Calculations on a single Si dopant replacing a host atom 2.2 Å under the Rh(111) surface with rev-vdW-DF2 (remark: this method missed its lab check on pure metals) yield an E_sub (Si replacing Rh, solid Si and Rh as references) of -1.50 eV and a segregation energy relative to the equivalent site 4.3 Å below the surface (negative if this site is favored) of -0.37 eV.
With r2SCAN+rVV10 on rescaled rev-vdW-DF2 geometries, we obtain for a single Cl dopant replacing a host atom 0.7 Å under the Mo(111) surface (off-site relaxation of Cl) (remark: the same calculation in rev-vdW-DF2 missed its lab check on pure metals) a reaction energy for substituting Cl for Mo, consuming HCl(g) and yielding ½ H₂(g) and Mo(s) of -0.98 eV and a segregation energy relative to the equivalent site 5.2 Å below the surface (negative if this site is favored) of -5.36 eV.
Calculations on a single N dopant replacing a host atom 1.2 Å under the Cu(110) surface (off-site relaxation of N) with BEEF-vdW on rescaled rev-vdW-DF2 geometries (remark: the same calculation in rev-vdW-DF2 missed its lab check on pure metals; metastable, as a structure with a displaced host atom lies lower) yield an E_subst for N replacing Cu, with μ(N) = E(NH₃, gas) − (3/2)E(H₂, gas) and μ(Cu) = E(solid Cu) per atom of 2.51 eV and a segregation energy relative to the equivalent site 3.7 Å below the surface (negative if this site is favored) of -1.10 eV.
With rev-vdW-DF2, we obtain for I in place of one N atom 4.3 Å below the TiN(100) surface (remark: this method missed its lab check on pure metals; run without spin, though it may be magnetic) a substitution energy (I taken from gaseous HI minus ½ H2, N returned to gaseous NH3 minus 3/2 H2) of 10.40 eV.
With BEEF-vdW on rescaled rev-vdW-DF2 geometries, we obtain for Mg in place of one Si atom in the top plane of the Si-terminated C54-TiSi2(111) surface (axes a < b < c, Mg relaxes off the site) (remark: the same calculation in rev-vdW-DF2 missed its lab check on pure metals; the clean surface is partly reconstructed) an E_sub (Mg replacing Si, solid Mg and Si as references) of 0.28 eV and a segregation energy relative to the equivalent site 4.4 Å below the surface (negative if this site is favored) of -1.14 eV.
With RPBE on rescaled rev-vdW-DF2 geometries, we obtain for C_Sc in Al₃Sc(111) (Al/Sc-terminated, site depth 2.6 Å) (off-site relaxation of C) (remark: the same calculation in rev-vdW-DF2 missed its lab check on pure metals) a ΔE for host + CH₄(g) → host with C in place of one Sc + 2 H₂(g) + Sc(s) of 4.46 eV and a segregation energy relative to the equivalent site 4.9 Å below the surface (negative if this site is favored) of -0.37 eV.
With rev-vdW-DF2, we obtain for S_Si in NbSi₂(10-12) (Si-terminated, top-plane site) (remark: this method missed its lab check on pure metals) a S_Si defect formation energy with chemical potentials from gas-phase H₂S minus H₂ for S and the elemental solid for Si of -1.40 eV and a segregation energy relative to the equivalent site 4.1 Å below the surface (negative if this site is favored) of -1.59 eV.
With rev-vdW-DF2, we obtain for substitutional Hf at the Mo site 4.6 Å below the Si-terminated (10-11) surface of hexagonal MoSi₂ (remark: this method missed its lab check on pure metals) an E_sub (Hf replacing Mo, solid Hf and Mo as references) of 0.16 eV.
With r2SCAN+rVV10 on rescaled rev-vdW-DF2 geometries, we obtain for Cl replacing one Si atom at a depth of 3.1 Å in Ni-terminated δ-Ni₂Si(100) (axis convention b < a < c) (remark: the same calculation in rev-vdW-DF2 missed its lab check on pure metals; the clean slab may be magnetic) a reaction energy for substituting Cl for Si, consuming HCl(g) and yielding ½ H₂(g) and Si(s) of 4.52 eV.
Calculations on a single W_Si defect 5.1 Å beneath the Si-terminated PtSi(011) surface (axis convention b < a < c) with BEEF-vdW on rescaled rev-vdW-DF2 geometries (remark: the same calculation in rev-vdW-DF2 missed its lab check on pure metals) yield an E_sub (W replacing Si, solid W and Si as references) of 3.53 eV.
Calculations on Zn in place of one Co atom 4.0 Å below the ferromagnetic Co(0001) surface with BEEF-vdW on rescaled rev-vdW-DF2 geometries (remark: the same calculation in rev-vdW-DF2 missed its lab check on pure metals) yield a Zn-on-Co substitutional formation energy E_form with chemical potentials from the elemental solids (Co ferromagnetic) of 0.21 eV.
Calculations on one gallium atom replacing silicon 4.2 Å into CsCl-type RuSi from the (110) facet terminated by ruthenium and silicon with BEEF-vdW on rescaled rev-vdW-DF2 geometries (remark: the same calculation in rev-vdW-DF2 missed its lab check on pure metals) yield an E_subst for Ga replacing Si, with μ(Ga) = E(GaH₃, gas) − (3/2)E(H₂, gas) and μ(Si) = E(solid Si) per atom of -0.86 eV.
With BEEF-vdW on rescaled rev-vdW-DF2 geometries, we obtain for a single Ni_Si defect 2.7 Å beneath the Si-terminated IrSi(011) surface (axis convention b < a < c) (remark: the same calculation in rev-vdW-DF2 missed its lab check on pure metals) a substitutional incorporation energy of Ni from its ferromagnetic elemental solid, with the displaced Si placed in solid Si of 2.72 eV and a segregation energy relative to the equivalent site 4.5 Å below the surface (negative if this site is favored) of 0.09 eV.
Calculations on Pt in place of one Ti atom 1.3 Å below the Al-terminated Al3Ti(110) surface with BEEF-vdW on rescaled rev-vdW-DF2 geometries (remark: the same calculation in rev-vdW-DF2 missed its lab check on pure metals) yield an E_sub (Pt replacing Ti, solid Pt and Ti as references) of -0.22 eV and a segregation energy relative to the equivalent site 4.0 Å below the surface (negative if this site is favored) of 0.11 eV.
With RPBE on r2SCAN geometries, we obtain for Ir_Ru substitutional defect in amorphous Ru₃₇Ta₃₇N₂₆ (sample mean, one value per site) (remark: not checked against measurements; a learned potential made the glass; only 2 sites gave a value) a substitution energy with bulk Ir and bulk Ru as reference states of -0.38 eV.
With rev-vdW-DF2, we obtain for Al in place of one Ni atom 4.3 Å below the Al-terminated NiAl(100) surface (remark: this method missed its lab check on pure metals; the clean slab may be magnetic) an Al-on-Ni substitutional formation energy E_form with chemical potentials from the elemental solids (Ni ferromagnetic) of 1.76 eV.
With r2SCAN+rVV10 on rescaled rev-vdW-DF2 geometries, we obtain for N in place of one Ru atom 0.8 Å below the stepped Ru(10-15) surface (N relaxes off the site) (remark: the same calculation in rev-vdW-DF2 missed its lab check on pure metals; metastable, as a structure with a displaced host atom lies over 1 eV lower) an E_subst for N replacing Ru, with μ(N) = E(NH₃, gas) − (3/2)E(H₂, gas) and μ(Ru) = E(solid Ru) per atom of 2.08 eV and a segregation energy relative to the equivalent site 3.9 Å below the surface (negative if this site is favored) of -1.71 eV.
With r2SCAN+rVV10 on rescaled rev-vdW-DF2 geometries, we obtain for a single Mo dopant replacing a host atom 3.1 Å under the W(100) surface (remark: the same calculation in rev-vdW-DF2 missed its lab check on pure metals) an E_sub (Mo replacing W, solid Mo and W as references) of -0.03 eV and a segregation energy relative to the equivalent site 4.6 Å below the surface (negative if this site is favored) of 0.02 eV.
With PBEsol on r2SCAN geometries, we obtain for Ru_Pd substitutional defect in amorphous Pd₈₀Si₂₀ (sample mean, one value per site) (remark: not checked against measurements; a learned potential made the glass) a substitution energy with bulk Ru and bulk Pd as reference states of 1.25 eV.
With rev-vdW-DF2, we obtain for a single Sb-for-Ni substitution 0.5 Å under the mixed Ni–Si termination of NiSi(111) (axis convention b < a < c) (remark: this method missed its lab check on pure metals; a host atom moved far off its site; metastable, as the impurity lies lower away from the site) an energy to replace one nickel atom with antimony, referred to gaseous SbH₃ less 3/2 H₂ and to ferromagnetic solid nickel of -0.55 eV.
With BEEF-vdW on rescaled rev-vdW-DF2 geometries, we obtain for I substituting for one Al atom in the top layer of Al/Rh-terminated RhAl(110) (off-site relaxation of I) (remark: the same calculation in rev-vdW-DF2 missed its lab check on pure metals) a reaction energy for substituting I for Al, consuming HI(g) and yielding ½ H₂(g) and Al(s) of 0.59 eV and a segregation energy relative to the equivalent site 4.3 Å below the surface (negative if this site is favored) of -5.59 eV.
With RPBE on rescaled rev-vdW-DF2 geometries, we obtain for a single W_Si defect 1.9 Å beneath the Si-terminated TaSi₂(10-12) surface (remark: the same calculation in rev-vdW-DF2 missed its lab check on pure metals) an E_sub (W replacing Si, solid W and Si as references) of 2.00 eV and a segregation energy relative to the equivalent site 4.2 Å below the surface (negative if this site is favored) of -0.28 eV.
Calculations on a single Ag dopant replacing a host atom 4.5 Å under the Pd(111) surface with rev-vdW-DF2 (remark: this method missed its lab check on pure metals) yield an E_sub (Ag replacing Pd, solid Ag and Pd as references) of -0.02 eV.
Calculations on Si_Ti substitutional defect in amorphous Ti₄₂Si₈N₅₀ (sample mean, one value per site) with DFT (r2SCAN) (remark: not checked against measurements; a learned potential made the glass) yield a substitution energy with bulk Si and bulk Ti as reference states of 1.98 eV.
Calculations on the Cl_Co defect 3.8 Å beneath the Si-terminated (111) surface of CoSi₂ with rev-vdW-DF2 (remark: this method missed its lab check on pure metals; the thin clean slab is slightly more stable with its upper planes slid) yield an E_sub (Cl from HCl(g) − ½ H₂(g), Co to FM bulk Co) of 3.69 eV.
Calculations on a single I-for-Co substitution 0.1 Å under the mixed Co–Si termination of CoSi(100) (off-site relaxation of I) with rev-vdW-DF2 (remark: this method missed its lab check on pure metals; the clean slab may be magnetic; metastable, as the impurity lies lower away from the site) yield an E_sub (I from HI(g) − ½ H₂(g), Co to FM bulk Co) of -0.38 eV.
Calculations on Sn substituting for one Ir atom 0.7 Å beneath the stepped Ir(211) surface with BEEF-vdW on rescaled rev-vdW-DF2 geometries (remark: the same calculation in rev-vdW-DF2 missed its lab check on pure metals) yield a formation energy of substitutional Sn on the Ir site (relative to bulk solid α-Sn and Ir) of -1.36 eV and a segregation energy relative to the equivalent site 4.6 Å below the surface (negative if this site is favored) of -2.11 eV.
With RPBE on rescaled rev-vdW-DF2 geometries, we obtain for a single Nb_Al defect 2.8 Å beneath the Al-terminated RuAl(100) surface (remark: the same calculation in rev-vdW-DF2 missed its lab check on pure metals) an E_sub (Nb replacing Al, solid Nb and Al as references) of 0.00 eV and a segregation energy relative to the equivalent site 5.8 Å below the surface (negative if this site is favored) of 0.20 eV.
Calculations on the F_Mo defect 0.6 Å beneath the Si-terminated (110) surface of Mo₃Si (off-site relaxation of F) with RPBE on rescaled rev-vdW-DF2 geometries (remark: the same calculation in rev-vdW-DF2 missed its lab check on pure metals; metastable, as the impurity lies lower away from the site) yield a reaction energy for substituting F for Mo, consuming HF(g) and yielding ½ H₂(g) and Mo(s) of 1.88 eV and a segregation energy relative to the equivalent site 4.1 Å below the surface (negative if this site is favored) of -1.85 eV.